Calculated properties

Q: What does MACE-MPA-0+D3(BJ) (machine-learned potential) give for bismuth substituting for tellurium (site 2 of 3) in HgCd4Se2Te3 (space group Cm) (site fraction 1/9)?
A: The substitution energy is 1.02 eV.

Task: estimate the PBE0@PBE result for a neutral vacant tin site (next to 4 S) in SnZrSe2S2 (space group P-4) (24-atom simulation cell).
Answer: computed widest gap near the Fermi level 2.296 eV and computed gap between filled and empty levels 2.296 eV

Task: estimate the PBEsol result for the (11-20) surface plane of rhombohedral CeBaO3 (12.5 Å thick film).
Answer: computed smallest direct gap 2.067 eV
Experiment gives bulk CeBaO3 (Pnma) an optical gap of 3.1 eV (powder, onset of absorption edge, air-annealed, optical transmission).

Q: What does PBEsol give for the (11-20) surface plane of uranium vanadium oxide UV2O6 (space group P-31m) (4.9 Å thick film) (remark: doubtful)?
A: The work function is 4.78 eV.

Task: estimate the r2SCAN result for aluminum substituting for tin in Au3In4Sn2 intermetallic (space group P-3m1) (site fraction 1/8).
Answer: lattice constant a 4.701 Å, lattice constant c 11.24 Å, mean distance from the doped site to its 4 nearest neighbours 2.682 Å and change in volume per atom -1.289 %

Task: estimate the WC result for ZrSiO4 (space group Pmn21) (remark: doubtful: it includes the strain energy of another functional's geometry).
Answer: energy of formation -2.82 eV per atom
When ZrSiO4 (zircon, I41/amd) is measured, the formation enthalpy is -2031.5 kJ/mol, or -3.5092 eV/atom (298 K).

Q: What does r2SCAN give for the (100) surface of In2Ga2AlN5 (space group C2) (7.4 Å film)?
A: The electron affinity is 3.73 eV.

Q: What does r2SCAN give for a neutral vacant phosphorus site (site 5 of 7) in Ga4B3P7 (space group Cm) (42-atom simulation cell)?
A: The largest shift of a host atom is 0.377 Å.

Task: estimate the r2SCAN result for the magnesium iridium gallium boride Mg2Ir5GaB2 (space group P4/mbm).
Answer: density of states within about 0.4 eV of the Fermi level 0.264 states/eV per atom

Task: estimate the OFR2 result for a neutral vacant zinc site (site 3 of 3) in CaZn11 intermetallic (space group I4_1/amd) (24-atom simulation cell).
Answer: density of states within about 0.4 eV of the Fermi level 0.243 states/eV per atom

Q: What does r²SCAN+SOC give for the (100) surface plane of hafnium silver germanide HfAgGe2 (space group P4/nmm) (5.8 Å thick film)?
A: The work function is 4.43 eV.

Task: estimate the HSE06 result for the (100) surface plane of BaIrCu intermetallic (space group C2/m) (5.3 Å thick film) (remark: doubtful: it includes the strain energy of another functional's geometry).
Answer: surface energy 0.51 J/m²

Task: estimate the HSE06 result for the cesium thallium indium iodide CsTlIn2I4 (space group P2/m).
Answer: computed widest gap near the Fermi level 2.430 eV and computed gap between filled and empty levels 2.430 eV

Q: What does HSE06 give for fluorine substituting for oxygen (next to 2 Cd, 1 Ga and 1 In) in cadmium indium gallium oxide CdInGaO4 (space group Cm) (site fraction 1/16) (remark: doubtful: it includes the strain energy of another functional's geometry)?
A: The substitution energy is -0.48 eV.

Q: What does MS1 give for the calcium magnesium selenide Ca5MgSe6 (space group P-62m) (remark: doubtful: the cell and its end members may not have kept one structure)?
A: The energy of mixing from MgSe and CaSe in the P63mc structure is 29.21 meV/atom.

Q: What does PBEsol give for a neutral vacant tantalum site in TiTaNbCo9 intermetallic (space group P4mm) (48-atom simulation cell) (remark: doubtful)?
A: The density of states within about 0.4 eV of the Fermi level is 1.297 states/eV per atom, the spin polarisation near the Fermi level is -13.98 %, the net spin moment of the cell is 9.767 μB and the largest spin moment on one atom is 0.826 μB.

Q: What does HSE06+D3(BJ) give for a 2D sheet of yttrium indium selenide YInSe3 (space group R3m) (number of layers: 3) (remark: doubtful)?
A: The work function is 4.37 eV.

Q: What does r²SCAN+rVV10 give for a sheet of Mo2SSe2Te (space group Cm) (3 layers) (remark: doubtful)?
A: The ionization potential is 4.57 eV.

Task: estimate the HSE06 result for Al substituting for Zn (site 1 of 2) in Cd2Hg3Zn3S8 (space group P-4) (1 in 6) (remark: doubtful: it includes the strain energy of another functional's geometry).
Answer: substitution energy 0.10 eV

Q: What does r2SCAN give for niobium substituting for vanadium (next to 8 Pd and 4 V) in V3Pd5 intermetallic (space group Cmmm) (site fraction 1/12)?
A: The density of states within about 0.4 eV of the Fermi level is 1.030 states/eV per atom.

Task: estimate the MVS result for the (010) surface plane of α-OsP4 (9.3 Å thick film).
Answer: electron affinity 5.13 eV

Task: estimate the r²SCAN+D3(BJ) result for TaNbS4 (space group P2/m).
Answer: volume 19.8 Å³ per atom

Task: estimate the MACE-MPA-0 (machine-learned potential) result for vanadium substituting for niobium in zirconium niobium molybdenum nitride Zr3Nb2MoN6 (space group P-6m2) (site fraction 1/8).
Answer: substitution energy 0.77 eV

Q: What does PBEsol+DMFT give for neutral antimony on the selenium site in CrSbSe (space group P2_13) (24-atom simulation cell)?
A: The largest lasting moment of a d shell in the paramagnet is 3.578 μB and the largest instantaneous moment of a d shell is 3.764 μB.